We ran r2SCAN on Al6P5As [C222] and found that its hole mass (harmonic mean over directions) is 0.347 m_e.
When InAl$_3$As$_4$ [No. 160] (ε$_{biax}$ = +1.6% in the (0001) plane) is calculated with PBE, the hole mass (harmonic mean over directions) is 0.160 m_e, the energy relative to the unstrained cell is 5.247 meV/atom and the mean in-plane stress, positive in tension is 2.069 GPa.